Computed values

In5Ga3As8 [Pm] / LAK (remark: doubtful: it includes the strain energy of another functional's geometry) / relative energy taking the Pmm2 atomic ordering with 38% unlike-species pairs as zero: 4.522 meV atom⁻¹